Computed values

Task: estimate the HSE06-D3(BJ)//r²SCAN+rVV10 with a ωB97M-V cluster correction result for the reaction PH2* → PH* + H* (decomposition of an adsorbed fragment; the group's H moves to a surface C atom that is two bonds from its site) at two neighbouring top atoms (C-PH2 and bare C) on 4H-SiC (000-1) surface with the remaining sites H-covered (0.98 nm² cell) (remark: not checked against measurements).
Answer: reaction energy -1.00 eV

Q: What does rev-vdW-DF2//r²SCAN+rVV10 give for the reaction AlMe2(OiPr) → AlC4H10O* + CH3* (AlMe2(OiPr) = isopropoxodimethylaluminium) at a full inhibitor layer of acetylacetone (enol) (bound by Hacac → C5H7O2* + ½ H2; 2.7 per nm²), less one molecule per cell, on bare (110) face of tungsten (1.48 nm² cell) (remark: not checked against measurements)?
A: The ΔE, separated reactants → adsorbed products is -2.50 eV.

Task: estimate the r²SCAN+rVV10//rev-vdW-DF2 result for the surface reaction CCHCHCO_ads → CHCHC_ads + CO_ads over Rh(211) (remark: not checked against measurements; the slab's lower magnetic state isn't used).
Answer: reaction energy with each species adsorbed separately -1.10 eV

Task: estimate the RPBE//rev-vdW-DF2 result for the reaction NiCp(NO)* → Ni(Cp)* + NO* on Ni(111) (remark: this method puts whole depositions too far uphill).
Answer: reaction energy with each species adsorbed separately -0.53 eV

Q: What does optB88-vdW//rev-vdW-DF2 give for the reaction cyclo[C(CH2CH3)CH(O)CHCHCHCH]* → PhEt* + O* on Ru(10-11) (PhEt: ethylbenzene) (remark: not checked against measurements)?
A: The reaction energy with each species adsorbed separately is -1.20 eV.

Q: What does optB88-vdW//rev-vdW-DF2 give for splitting of chemisorbed CH3CC into adsorbed CH2CC and a hydrogen adatom on Al-terminated θ-CuAl2(001) (remark: not checked against measurements; the surface itself rearranges)?
A: The reaction energy with each species adsorbed separately is -0.08 eV.

Q: What does rev-vdW-DF2//r²SCAN+rVV10 give for the reaction Ru(chd)(CO)3 → Ru(chd)(CO)2* + CO (Ru(chd)(CO)3 = tricarbonyl(1,3-cyclohexadiene)ruthenium) at a full inhibitor layer of butanal (bound by butanal → C4H8O*; 0.9 per nm²) on amorphous Si3N4 with 4.3 NH2 and 4.3 NH per nm² (1.16 nm² cell) (remark: not checked against measurements; its edge-sharing tetrahedra may be unusually reactive; one patch of a glass that a learned potential made; the slab has a lower form)?
A: The ΔE, separated reactants → adsorbed products is 0.31 eV and the reaction energy from the separated reactants to the separated products is 0.50 eV.

Task: estimate the rev-vdW-DF2 result for the step Ni(CH3C(O)CHC(CH2)O)* → Ni* + CH3C(O)CHC(CH2)O* on the (111) face of NiSi, Ni/Si-terminated (remark: this method puts whole depositions too far uphill).
Answer: reaction energy with each species adsorbed separately -0.59 eV

Q: What does r²SCAN+rVV10//rev-vdW-DF2 give for the reaction Ti(NH3)F3* → Ti(NH2)F3* + H* on N/Ti-terminated TiN(100) (remark: this method puts whole depositions too far uphill)?
A: The reaction energy with each species adsorbed separately is -0.97 eV.

Task: estimate the r²SCAN+rVV10//rev-vdW-DF2 result for breakup of surface-bound P2 into 2 adsorbed P on Al3Ta(110) terminated by Al (remark: not checked against measurements).
Answer: reaction energy with each species adsorbed separately 0.40 eV

Task: estimate the HSE06-D3(BJ)//r²SCAN+rVV10 result for the reaction GaMe3 → GaMe2* + Me* (GaMe3 = trimethylgallium) on a-Al2O3 (7.2 OH/nm²) (1.11 nm² cell) (remark: not checked against measurements; one patch of a glass that a learned potential made; other bonds change too; the slab has a lower form).
Answer: ΔE, separated reactants → adsorbed products -0.67 eV

Q: What does r²SCAN+rVV10//rev-vdW-DF2 give for F-precovered Mo(110) (10.7 × 10¹⁴ F cm⁻²): N2* → 2 N* (1.12 nm² cell) (remark: not checked against measurements; the layer rearranges into a higher form than its reference, and a lower one may exist; the layer has a lower arrangement that the search missed)?
A: The reaction energy with each species adsorbed separately is -1.95 eV.